Simulation summary

## AuAgO2 in P21/c, No. 14, interstitial Ag, in equilibrium with the phases into which the crystal would decompose
r2SCAN with HSE06 band edges results
midgap formation energy: 0.92 eV

## β-Si3N4, H at an interstitial site paired with O on the N site
PBE0 results
remark: the host may rearrange around O_N–H_i(-4); some electrons of O_N–H_i(-4) may be the host's own; O_N–H_i(-4) may not be converged
ε(−2/−4) − Ev: 5.84 eV

## Y4C7 in P21/c, P on C's site, site 2a at 0 0 0
HSE06 results
ε(+1/0) − Ev: 0.32 eV
donor ionization energy (+1/0): 0.00 eV

## MgSrP3O2N5 in P21/c, No. 14, vacancy on the O sublattice, site 4e at 0.28 0.55 0.45
r2SCAN with HSE06 band edges results
remark: further charges may be stable
ε(+2/+1) − Ev: 1.39 eV
Ec − ε(+2/+1): 4.22 eV
ε(+1/0) − Ev: 1.42 eV
donor ionization energy (+1/0): 4.20 eV

## InCo2Tb in Pmma, No. 51, (001) surface plane, In termination above Tb
r2SCAN results
surface formation energy: 0.91 J/m^2

## PtLaSr2O6 in P21/c, No. 14, (010) surface plane, O termination above O and Sr
r2SCAN results
azimuthally averaged tensile surface stress: 0.1 N/m

## Sr2NiP2O8 in P21/c, No. 14, (100) surface plane, a half layer of Sr2O2 termination above PO
r2SCAN+U results
ESS − EV (filled surface states): 0.16 eV
depth of empty surface states below the conduction band minimum: 0.19 eV
azimuthally averaged tensile surface stress: 0.6 N/m

## CuAu-ordered InGaP2 in P-4m2, interstitial H
HSE06 results
ε(+1/−1) − Ev: 1.28 eV
Ec − ε(+1/−1): 0.49 eV